Calculated properties

wurtzite Al0.75Sc0.25N co-doped with Mg (4.17% of cation sites) and Si (4.17% of cation sites), cell and ions relaxed to zero stress, single Al32Sc12Si2Mg2N48 SQS cell | DFT-PBEsol (remark: the same calculation in r2SCAN+rVV10 missed its lab check) | thickness coupling coefficient kt² 18.2 %
wurtzite Al0.67Sc0.33N with B on 8.33% of the cation sites, (0001) film at +3% biaxial strain, one quasi-random Al28Sc16B4N48 cell | r2SCAN+rVV10 (remark: this method missed its lab check; functionals disagree widely) | thickness coupling coefficient kt² 33.2 %
Gd-substituted wurtzite GaN (33.3% cation-site substitution), (0001) film, 0% epitaxial strain, one Ga32Gd16N48 SQS supercell | DFT (r2SCAN) (remark: not checked against measurements) | thickness coupling coefficient kt² 7.2 %
wurtzite AlN with Li on 8.33% of the cation sites and Si on 16.7% of the cation sites, stress-free, one quasi-random Al36Si8Li4N48 cell | hybrid DFT (HSE06) (remark: the same calculation in r2SCAN+rVV10 missed its lab check) | thickness coupling coefficient kt² 6.2 %
wurtzite AlN with B on 8.33% of the cation sites, (0001) film at -1% biaxial strain, one quasi-random Al44B4N48 cell | DFT-PBEsol (remark: the same calculation in r2SCAN+rVV10 missed its lab check) | thickness coupling coefficient kt² 4.5 %
AlN (wurtzite), Sc content 16.7% of all cation sites, adjacent basal planes filled in turn by Sc, relaxed lattice, Al40Sc8N48 simulation cell | r2SCAN+rVV10 (remark: this method missed its lab check) | thickness coupling coefficient kt² 7.8 %
Mg-substituted wurtzite ZnO (25% cation-site substitution), cell and ions relaxed to zero stress, single Zn36Mg12O48 SQS cell | DFT-PBEsol (remark: not checked against measurements) | thickness coupling coefficient kt² 9.9 %
Gd-substituted wurtzite AlN (8.33% cation-site substitution), cell and ions relaxed to zero stress, single Al44Gd4N48 SQS cell | DFT (LDA) (remark: the same calculation in r2SCAN+rVV10 missed its lab check) | thickness coupling coefficient kt² 9.3 %
wurtzite GaN with Be on 12.5% of the cation sites and Ti on 12.5% of the cation sites, stress-free, one quasi-random Ga36Be6Ti6N48 cell | r2SCAN+rVV10 (remark: not checked against measurements) | thickness coupling coefficient kt² 2.8 %
wurtzite GaN co-doped with Zn (4.17% of cation sites) and Ta (2.08% of cation sites), cell and ions relaxed to zero stress, single Ga45Zn2TaN48 SQS cell | DFT (LDA) (remark: not checked against measurements) | thickness coupling coefficient kt² 1.8 %
wurtzite AlN in which Hf replaces 2.08% of the cations and C replaces 2.08% of the anions, cell and ions relaxed to zero stress, single Al47HfCN47 SQS cell | r2SCAN+rVV10 (remark: this method missed its lab check) | thickness coupling coefficient kt² 8.3 %
Y-substituted wurtzite Al0.75Sc0.25N (16.7% cation-site substitution), (0001) film, -2% epitaxial strain, one Al28Sc12Y8N48 SQS supercell | DFT (r2SCAN) (remark: the same calculation in r2SCAN+rVV10 missed its lab check) | thickness coupling coefficient kt² 12.1 %